First-principles data

cubic CaS (100)/β-FeSi2 (110) heterojunction by r2SCAN+rVV10 with HSE06 band edges → ΔE_v (CaS relative to FeSi2) -2.01 eV, ΔE_c (CaS relative to FeSi2) -0.242 eV
orthorhombic ScGe (001) on tetragonal CoSn2 (101) by r2SCAN+rVV10 → work of interfacial separation 1.51 J/m2, d_min (film–substrate) 2.31 Å, work function of ScGe minus that of CoSn2 -0.717 eV
InAs–In0.8125Ga0.1875As heterointerface on GaSb(001) by HSE06 + SOC → ΔE_c (In0.8125Ga0.1875As relative to InAs) 0.0204 eV, ΔE_v (InAs relative to In0.8125Ga0.1875As) -0.0616 eV, calculated band gap of InAs 0.263 eV, calculated band gap of In0.8125Ga0.1875As 0.221 eV
cubic YB12 (100) on tetragonal TlAlF4 (001) by r2SCAN+rVV10 → d_min (film–substrate) 2.83 Å, interfacial dipole shift 0.561 eV